interstitial Co in a-SiN:H with 20 at.% H, defect charge +3, E_F at mid-gap, mean over cells (lowest-energy site in each) by PBEsol on r²SCAN geometries (remark: not checked against measurements; the glass is a bond-switching model; charge or spin leaves the guest in some cells; this method may prefer other sites) -> solution energy with respect to elemental bulk Co 5.97 eV, insertion energy relative to an isolated Co atom 0.15 eV
the gas-phase dissociation AsH2 → AsH + H by PBE0-D3(BJ)//ωB97X-D3(BJ) (remark: not checked against measurements) -> dissociation energy at 0 K 2.88 eV
a-In–Ga–Zn–O with cation ratio In:Ga:Zn = 1:1:4, Zn atom (bonded to 4 O; 3.25 Å from the defect) at an O vacancy (charge +2; the missing O was bonded to 1 In, 1 Ga and 1 Zn; nearest metals Ga at 1.9 Å, In at 2.1 Å, Zn at 2.3 Å, Zn at 3.2 Å and Zn at 3.3 Å) by HSE06 on r²SCAN geometries (remark: such values missed their lab check; a learned potential made the glass; includes a lasting rearrangement of the glass) -> ⁶⁷Zn quadrupolar coupling constant C_Q 16.8 MHz
gas-phase CF3OCHF2 fragmenting into CF3OCF2 and atomic hydrogen, parent molecule: difluoromethyl trifluoromethyl ether by ωB97M-V//ωB97X-D3(BJ) (remark: not checked against measurements) -> dissociation energy at 0 K 4.46 eV
a-SiO2, reaction Si-O + H2 → Si-H + H-O of one molecule with one Si-O bond, one bond chosen for product stability, 1.64 Å long, coordination 4 O at the attacked Si and 2 Si at the leaving O, angle at that O 157° by PBE0-D3(BJ) on r²SCAN+rVV10 geometries (remark: not checked against measurements; a learned potential made the glass) -> energy of the molecular precursor state relative to the gas-phase molecule plus the empty glass 0.08 eV
added Sb atom in a-SiCN:H (H content 39 at.%), in charge state 0, mean value across supercells by r²SCAN+rVV10 on r²SCAN geometries (remark: not checked against measurements; the glass is a bond-switching model; charge or spin leaves the guest in some cells) -> overall barrier to travel 10 Å from the most stable position 2.62 eV
clean TiN(100) surface, tricarbonyl(1,3-cyclohexadiene)ruthenium adsorbed on a full inhibitor layer of acetic acid (bound by AcOH → C2H3O2* + ½ H2; 5.6 per nm²), less one molecule per cell,, cell footprint 1.78 nm², gas pressure set to 10 Pa by transition-state theory on rev-vdW-DF2//r²SCAN+rVV10 (remark: not checked against measurements; with estimated vibrations) -> common logarithm of the fraction of sites occupied by the intact molecule at equilibrium at 250 °C, disregarding reactions -5.7
Mo [Im-3m], free-standing 1.27 nm diameter [110] nanowire, 36 atoms per repeat, 300 K, current along the wire by PBEsol on rescaled r²SCAN geometries (remark: not checked against measurements; the k-mesh may miscount a channel) -> ballistic Landauer conductance 13.6 G₀, ballistic conductance per unit cross-sectional area 0.844 ×10¹⁵ S/m², bulk-normalized ballistic conductance per area 0.683, ratio of electrical conductivity to that of the bulk for a common constant relaxation time 0.251
zinc-blende GaAs [F-43m], Te on As's site, charge +1, no free-carrier scattering, 1e20 defects/cm³ by HSE06 (partly with r²SCAN force constants) + T-matrix and Boltzmann transport (remark: the same calculation in r2SCAN missed its lab check on dopants that give free carriers; the defect's scattering is probably a little low) -> κ_L reduction at 300 K 25 %, increase in thermal resistivity at 300 K 7.4 m K/kW
T-phase (P42/nmc) HfO2 (101) film with 5 layers of metal ions and vacuum on both sides, reference cell for hkl: 3.6 × 3.6 × 5.2 Å, adsorbate loading per face: 4 H2O per 45 Å² by r²SCAN+rVV10 (remark: not checked against measurements; it may have no barrier to the lower form; some molecules are loosely bound and turn easily; sensitive to the arrangement of H; only metastable) -> average bond length d_avg of O coordinated to 3 metal atoms at the surface with higher E_vac 2.10 Å, average partial charge (Bader) of O with cation coordination number 3 at the higher-vacuum-level termination -1.32 e, average bond length d_avg of O coordinated to 4 metal atoms at the surface with higher E_vac 2.18 Å, average partial charge (Bader) of O with cation coordination number 4 at the higher-vacuum-level termination -1.34 e, mean bond length of OH with 1 nearest-neighbour cation at the face of higher vacuum energy 2.06 Å, mean net charge per OH from Bader analysis (bound to 1 cation, higher-vacuum-level face) -0.67 e
the gas-phase dissociation NbBr4⁻ → NbBr3⁻ + Br by ωB97M-V//ωB97X-D3(BJ) (remark: not checked against measurements) -> dissociation energy at 0 K 3.85 eV
amorphous Si3N4 with 4.3 NH2 and 4.3 NH per nm², carrying the product of N-H* + Ru(EtCp)(dmpd) → N-Ru(EtCp)* + Hdmpd, reaction Ru(EtCp)* + H2 → RuH(EtCp)* + H* (with that H on an atom that held the fragment), cell footprint 1.16 nm², gas pressure set to 10 Pa by transition-state theory on rev-vdW-DF2//r²SCAN+rVV10 (remark: not checked against measurements; a higher saddle may lie on the way; an unconfirmed saddle; from a constrained structure, not a true saddle; includes a rearrangement of the surface; its edge-sharing tetrahedra may be unusually reactive; one patch of a glass that a learned potential made; the precursor's own reaction is doubtful; the reference surface relaxed to a lower form; the slab has a lower form) -> Arrhenius activation energy of the reaction from the adsorbed state at 250 °C 0.94 eV, base-10 logarithm of the unimolecular rate constant from the adsorbed state in s⁻¹ at 250 °C 3.9, log10 of the forward turnover frequency in s⁻¹ at 250 °C, neglecting the reverse reaction -5.1
zinc-blende ZnSe [F-43m], interstitial W by DD-RSH-CAM (remark: a lower state may be missing; this method missed its lab check on levels) -> emission FWHM at 300 K for hole capture in charge state +1 0.30 eV
reaction Cu(P(CH3)3)(Cp)* + H* → Cu(P(CH3)3)* + CpH* on Al-terminated θ-CuAl2(001) by harmonic transition-state theory on RPBE//rev-vdW-DF2 (remark: only an estimate, as no saddle converged) -> log10(k_f/s⁻¹) at 200 °C, per site at unit coverages 8.1, log10(k_f/s⁻¹) at 300 °C, per site at unit coverages 8.7, log10(k_f/s⁻¹) at 400 °C, per site at unit coverages 9.1, log10 of the reverse reaction rate per site in s⁻¹ at unit coverages and 300 °C -0.6
Co (0001), bare, HfCl4 adsorbed on a full inhibitor layer of ethanol (bound by EtOH → C2H5O* + ½ H2; 5.4 per nm²), 1.47 nm² surface unit cell by transition-state theory on optB88-vdW//r²SCAN+rVV10 (remark: not checked against measurements; it binds more strongly between the inhibitors; rates may be too high at low temperature; with estimated vibrations) -> log10 k_des (k_des in s⁻¹) for desorption of the intact molecule at 150 °C 12.0, log10 k_des (k_des in s⁻¹) for desorption of the intact molecule at 250 °C 12.9
Si-doped monoclinic Hf0.5Zr0.5O2 (P21/c) with 6.25% of cation sites substituted, -3% biaxial strain relative to the polar phase's (111) plane, lowest-energy orientation for this phase, one Hf15Zr15Si2O64 SQS cell by r²SCAN+rVV10 (remark: not checked against measurements; the monoclinic phase is strongly distorted) -> mean static k value at fixed strain 21.5, static out-of-plane κ at fixed strain, long axis ≈55° and twofold axis ≈55° from the film normal, normal within its acute angle 19.5, direction-averaged optical permittivity 4.66, smallest principal component of the clamped static dielectric tensor 15.8, middle eigenvalue of the static dielectric tensor at fixed strain 20.7, highest principal static k value at fixed strain 28.1
Ta 5-atom cluster on the bare (001) face of tetragonal W2N (β-Mo2N-type), lowest-energy geometry found, no chemical reaction with the support by RPBE (remark: the same calculation in r2SCAN+rVV10 missed its lab check; rests on an intact structure that is metastable against reacting with the surface; the surface is metastable, as it has a lower form) -> binding energy per atom relative to isolated adatoms (positive = bound) 0.77 eV, dissociation energy for loss of one atom as an isolated adatom 0.82 eV, formation energy per metal atom (reference: bulk metal) 0.92 eV, average binding energy per atom of the supported cluster, free-atom reference (positive = bound) 6.55 eV, binding energy relative to separate adsorbed clusters of 3 and 2 atoms (positive if bound) 2.09 eV
wurtzite-phase Al0.67Sc0.33N (0001) layer between two grounded V-terminated VN (111) contacts, monodomain ordered-alloy ferroelectric (zigzag minority-cation chains) 8 cation layers thick, B1 VN constrained to its in-plane lattice, abrupt interfaces by LDA on r²SCAN+rVV10 geometries (remark: not checked against measurements; an electrode reconstructed) -> out-of-plane internal field E_int in the film (positive if parallel to the polarization) 3.8 MV/cm
cleavage of chlorine from surface-bound SiHCl3, with SiHCl2 and Cl both staying adsorbed, on Mo5Si3(110) terminated by silicon by harmonic transition-state theory on rev-vdW-DF2 (remark: this method missed its lab check on barriers) -> 200 °C forward rate constant, log10(k/s⁻¹) 8.6, 300 °C forward rate constant, log10(k/s⁻¹) 9.2, 400 °C forward rate constant, log10(k/s⁻¹) 9.6, log10 of the reverse reaction rate per site in s⁻¹ at unit coverages and 300 °C -7.3, log10 of the probability of reaction per surface impingement from the gas at 300 °C -3.6
Ga substituting for Se in free-standing monolayer 2H-MoSe2 by r²SCAN+rVV10 -> charge state with the lowest formation energy at midgap E_F 0.00 e
clean (100)-oriented tungsten surface, one impact of a neutral 8 eV He atom, 0° off-normal, 0 K slab, initial line of flight 1.45 and 1.70 Å from two W atoms of the top layer, depth z positive into the slab from the outermost host atom by r²SCAN molecular dynamics (remark: one trajectory, not a mean) -> E_kin of the slab at 24.2 fs 0.28 eV, E_kin of the slab at 27.6 fs 0.44 eV, E_kin of the slab at 36.5 fs 0.54 eV, E_kin of the slab at 43.8 fs 0.47 eV, E_kin of the slab at 47.3 fs 0.42 eV, E_kin of the slab at 54.3 fs 0.32 eV
the gas-phase dissociation ReCl4 → ReCl3 + Cl by ωB97M-V//ωB97X-D3(BJ) (remark: not checked against measurements) -> dissociation energy at 0 K 3.20 eV
Al3Sc (scandium trialuminide), non-close-packed step running along [11-2] on the (111) surface, L12 structure, unreconstructed, one layer high, from the vicinal (132) surface with terraces 5.8 Å wide, lowest-energy edge termination in PBEsol at midway chemical potentials, whose least coordinated atom is Sc with 6 neighbours, with 0.33 more Sc atoms per period than the crystal and its terraces would have by RPBE on rescaled PBEsol geometries (remark: the same calculation in r2SCAN+rVV10 missed its lab check) -> step energy per repeat unit at the midpoint of the pure-element chemical potential limits 1188 meV, step formation energy β per unit length (chemical potentials halfway between the elemental limits) 117.3 meV/Å, step energy per repeat unit under Al-rich conditions (Δμ_Al = 0 relative to elemental Al) 1478 meV, step energy per repeat unit under Sc-rich conditions (Δμ_Sc = 0 relative to elemental Sc) 899 meV
CH2C(CH2)NCHCH/NiSi(010) (Ni/Si-terminated, axis convention b < a < c) by r²SCAN+rVV10//rev-vdW-DF2 (remark: the same calculation in rev-vdW-DF2 missed its lab check) -> energy of formation from CH4(g), NH3(g) and H2(g) 4.44 eV